According to harmonic transition-state theory on optB88-vdW//rev-vdW-DF2, the reaction Pt(acac)* → Pt(CH3C(O)CHC(CH2)O)* + H* on Si-terminated PtSi(011) (axes b < a < c) (acac: acetylacetonate) (remark: the same calculation in rev-vdW-DF2 missed its lab check on barriers; the barrier may be too low, as DFT didn't follow the whole path) has a decadic logarithm of the forward rate coefficient in s⁻¹ at 200 °C of 1.9, a decadic logarithm of the forward rate coefficient in s⁻¹ at 300 °C of 3.8, a decadic logarithm of the forward rate coefficient in s⁻¹ at 400 °C of 5.1 and a log10 of the site-normalized backward rate constant in s⁻¹ at unit coverages, 300 °C of 2.6.
At the ωB97M-V//ωB97X-D3(BJ) level, gaseous GaEtCl2 (name: dichloro(ethyl)gallium) shows a positive-ion energy change on relaxing from the neutral's geometry of -0.86 eV.
According to HSE06 on r2SCAN+rVV10 geometries, rutile TiO2 ((110) film clamped to the lattice of RuO2, space group Cmm2) (remark: not checked against measurements) has a computed energy band gap of 3.59 eV.
At the LAK + Boltzmann transport with a constant mean free path level, NiAs-type BiNi (relaxed using the r2SCAN functional) (remark: the same calculation in r2SCAN missed its lab check) shows a Hall carrier concentration nH at 295 K (from the magnitude of the mean RH) of 7.57 ×10²² cm⁻³ and a Hall mobility per nm of mean free path at 295 K of 0.893 cm² V⁻¹ s⁻¹.
At the transition-state theory on rev-vdW-DF2//r2SCAN+rVV10 level, the reaction O-H* + Ru(tmm)(CO)3 → O-Ru(CO)3(tmm·H)* (Ru(tmm)(CO)3 = tricarbonyl(trimethylenemethane)ruthenium) at a full inhibitor layer of tris(dimethylamino)(methyl)silane (bound by SiMe(NMe2)3 + H* → SiC5H15N2* + C2H7N; 0.7 per nm²) on methylated amorphous SiO2 (a model of SiOCH), with 2.8 Si-CH3 and 1.4 OH per nm² (1.45 nm² cell, gas at 10 Pa) (remark: not checked against measurements; one patch of a glass that a learned potential made; the product can fall back, so it assumes a further step that takes 1 s; the slab may have a lower form; with estimated vibrations) shows a log10(net TOF / s⁻¹) at 150 °C, without competing reactions of -20.5, a log10(net TOF / s⁻¹) at 250 °C, without competing reactions of -19.2 and a log10(net TOF / s⁻¹) at 350 °C, without competing reactions of -18.4.
According to HSE06//r2SCAN+rVV10, the reaction HF(g) → HF(surface, split or whole) on 4H-SiC(0001), with one H on each top Si atom, after adsorbing 2.0 HF per nm² (0.98 nm² slab cell) (remark: r2SCAN+rVV10 missed its lab check on metals; a rebuilt layer, which a real surface needn't reach; on the hexagonally stacked one of this polytype's two terraces) has a mean reaction energy between zero coverage and this coverage of -0.77 eV and an avg. reaction energy, initial coverage 1.0 nm⁻², final coverage as stated of -1.78 eV.
At the HSE06 ΔSCF on r2SCAN+rVV10 geometries level, a Ge atom (in Cl2Ge; bonded to 2 Cl, and to Si of the surface) of reacted GeCl4 (split into Cl2Ge (on Si) and 2 × Cl (on Si)) on bare Si(100), with buckled dimers (p(2×2)) (coverage 0.85 per nm²) (remark: not checked against measurements; a 3p hole stands in for the 3d one; other products may be lower; less sure, as electrons probably drifted into a level that the hole pulls down) shows a Ge 3d5/2 BE shift from Ge with 4 bonded Cl neighbors in GeCl4 vapor of -3.55 eV.
According to ωB97M-V//ωB97X-D3(BJ), V(OH)2(g) dissociating to V(OH)(g) and OH(g) (remark: not checked against measurements) has a bond dissociation energy at 0 K of 5.14 eV.